compound; case; functional; remark; shift of the top interface's electron barrier from the stoichiometric interface's [eV]
P4mm BaTiO3(001) slab between two SrO-terminated SrRuO3(001) electrodes held at the same potential; 17 cation planes thick, ending in TiO2, cubic perovskite SrRuO3 strained to fit the film, abrupt single-domain model, with Hf in place of all the outermost cations at its top interface, polarized away from the top interface; PBEsol on r2SCAN+rVV10 geometries; "not checked against measurements; a band edge may be pinned at the Fermi level"; -0.10
short-circuited W(110)/Hf0.5Zr0.5O2(001)/W(110) capacitor with a polar Pca2_1 film; single-domain ordered alloy film of 8 cation planes, atomically sharp contacts to bcc tungsten strained to match it, P with respect to cubic fluorite, 1/6 additional oxygen per outermost cation at the upper contact, polarized toward the lower contact; LDA on r2SCAN+rVV10 geometries; not checked against measurements; -0.02
hexagonal wurtzite Al0.67Sc0.33N(0001) slab between the Ti-terminated (111) surfaces of two TiN electrodes shorted together; 8 cation planes thick, ordered alloy with zigzag chains of the rarer cation, rock-salt TiN strained to fit the film, abrupt single-domain model, with 1/3 N removed for each outermost cation at its top interface, polarized away from the top interface; LDA on r2SCAN+rVV10 geometries; "not checked against measurements; the electrode is strained by up to 5.6%; a band edge may be pinned at the Fermi level"; -0.30
P4mm PbTiO3(001) slab between two SrO-terminated SrRuO3(001) electrodes held at the same potential; 17 cation planes thick, ending in TiO2, cubic perovskite SrRuO3 strained to fit the film, abrupt single-domain model, with Sn in place of all the outermost cations at its top interface, polarized away from the top interface; LDA on r2SCAN+rVV10 geometries; "not checked against measurements; sensitive to spin; carriers spilled into the film in r2SCAN+rVV10, so barriers and fields reflect a pinned band edge, not the interface; sensitive to spin in the reference capacitor; carriers spilled into the film in r2SCAN+rVV10, so barriers and fields reflect a pinned band edge, not the interface in the reference capacitor"; -0.16
short-circuited Ru(0001)/Hf0.5Zr0.5O2(111)/Ru(0001) capacitor with a polar Pca2_1 film; single-domain ordered-alloy slab with 6 cation planes, hexagonal close-packed ruthenium strained to match it, abrupt contacts, P = 0 for cubic fluorite, nitrogen excess of 1/2 per outermost cation at the top contact, P directed away from it; RPBE on r2SCAN+rVV10 geometries; not checked against measurements; 0.27
a shorted capacitor of polar (Pca21) Hf0.5Zr0.5O2 (001) between Mo(110) electrodes; 8 cation planes thick, ordered alloy, bcc Mo strained to fit the film, abrupt single-domain model, polarization counted from cubic fluorite, with 1/2 O removed and 1/2 F added for each outermost cation at its top interface, polarized toward the top interface; PBEsol on r2SCAN+rVV10 geometries; not checked against measurements; 0.09
a shorted capacitor of wurtzite Al0.67Sc0.33N (0001) between Pt(111) electrodes; 8 cation planes thick, ordered alloy with zigzag chains of the rarer cation, fcc Pt strained to fit the film, abrupt single-domain model, with Si in place of all the outermost cations at its top interface, polarized away from the top interface; LDA on r2SCAN+rVV10 geometries; not checked against measurements; -0.13
Al(111)/wz-Al0.67Sc0.33N(0001)/Al(111) heterostructure under short-circuit conditions; 8 cation planes thick, ordered alloy with zigzag chains of the rarer cation, fcc Al strained to fit the film, abrupt single-domain model, with 1/3 N removed and 1/3 O added for each outermost cation at its top interface, polarized toward the top interface; LDA on r2SCAN+rVV10 geometries; "not checked against measurements; an electrode reconstructed; a band edge may be pinned at the Fermi level; an electrode reconstructed in the reference capacitor"; -0.62
ferroelectric o-phase (Pca21) Hf0.5Zr0.5O2 (001) layer between two grounded Ti-terminated TiN (111) contacts; monodomain ordered-alloy film 8 cation layers thick, rock-salt TiN strained into registry with it, atomically sharp interfaces, cubic fluorite taken as zero polarization, N added to the top interface at 1/2 per outermost cation, P_down state (away from the top electrode); PBEsol on r2SCAN+rVV10 geometries; "not checked against measurements; the film became distorted at an interface; the reference film became distorted at an interface"; 0.27
short-circuited Pt(001)/PbTiO3(001)/Pt(001) capacitor with a tetragonal P4mm film; 17 cation planes thick, ending in PbO, fcc Pt strained to fit the film, abrupt single-domain model, with Ca in place of all the outermost cations at its top interface, polarized toward the top interface; LDA on r2SCAN+rVV10 geometries; "not checked against measurements; carriers spilled into the film in r2SCAN+rVV10, so barriers and fields reflect a pinned band edge, not the interface"; -1.02